Formula & System & Method & Result \\
\hline
gas-phase reaction Ru(tmm)(CO)2 + Si(OH)3(Si(OH)3) → Ru(Si(OH)3)2(tmm)(CO)2 & second reactant: a molecular model of an oxygen vacancy, which is an Si-Si bond; surface modeled: silica; tmm: trimethylenemethane & ωB97X-D3(BJ) & Ru partial charge in the first reactant (Hirshfeld scheme) 0.34 e; interatomic distance of the second reactant's Si–Si bond involved in the reaction 2.32 Å; Si–Si Mayer BO (reacting bond of reactant 2) 0.88; Hirshfeld charge of the reacting Si atom in the second reactant 0.42 e \\
gas-phase oxidative addition Ru(PhEt) + HI → RuH(PhEt)I & PhEt: ethylbenzene & ωB97X-V & Ru partial charge in the first reactant (Hirshfeld scheme) 0.20 e \\
oxygen-transfer redox reaction Ru(C$_{6}$H$_{6}$)(g) + N$_{2}$O(g) → RuO(C$_{6}$H$_{6}$)(g) + N$_{2}$(g) & - & ωB97X-V & Ru partial charge in the first reactant (Hirshfeld scheme) 0.20 e \\
the gas-phase reaction RuO4 + HOSiH2OSiH2OH → RuO3(OSiH2OSiH2OH)(OH) & second reactant: a molecular model of a pair of neighbouring silanols; surface modeled: silica & ωB97X-D3(BJ) & Ru partial charge in the first reactant (Hirshfeld scheme) 1.07 e; H-O distance (shorter reacting bond in the second reactant) 0.96 Å; H-O Mayer bond order (shorter reacting bond in the second reactant) 0.94; H-O distance (longer reacting bond in the second reactant) 0.97 Å; H-O Mayer bond order (longer reacting bond in the second reactant) 0.93 \\
the gas-phase oxidative addition RuCl2(CO)2 + Si2H6 → Ru(SiH3)2Cl2(CO)2 & - & ωB97X-D3(BJ) & Ru partial charge in the first reactant (Hirshfeld scheme) 0.47 e; interatomic distance of the second reactant's Si–Si bond involved in the reaction 2.33 Å; Si–Si Mayer BO (reacting bond of reactant 2) 0.95; Hirshfeld charge of the reacting Si atom in the second reactant 0.2 e \\
gas-phase reaction RuO4 + Si(OH)(CH3)(OSiH3)2 → RuO3(OSi(CH3)(OSiH3)2)(OH) & second reactant: a molecular model of a silanol beside a methyl; surface modeled: a low-k organosilicate & ωB97X-D3(BJ) & Ru partial charge in the first reactant (Hirshfeld scheme) 1.07 e; R_H–O (reacting bond in reactant 2) 0.96 Å; H–O Mayer bond order in the second reactant (reacting bond) 0.93 \\
gas-phase reaction Ru(chd)(CO)2 + cyclo[NHSiH2NHSiH2] → RuH(cyclo[NSiH2NHSiH2])(chd)(CO)2 & second reactant: a molecular model of a silazane ring of two Si; surface modeled: silicon nitride; chd: 1,3-cyclohexadiene & ωB97X-D3(BJ) & Ru partial charge in the first reactant (Hirshfeld scheme) 0.30 e \\
gas-phase oxidative addition Ru(cymene) + HI → RuH(cymene)I & cymene: p-cymene & ωB97X-V & Ru partial charge in the first reactant (Hirshfeld scheme) 0.19 e \\
vapor-phase conversion of RuCl₂(CO)₂ into RuH₂Cl₂(CO)₂ via H₂ oxidative addition & - & ωB97X-D3(BJ) & Ru partial charge in the first reactant (Hirshfeld scheme) 0.47 e; interatomic distance of the second reactant's H–H bond involved in the reaction 0.76 Å; H–H Mayer BO (reacting bond of reactant 2) 1.00 \\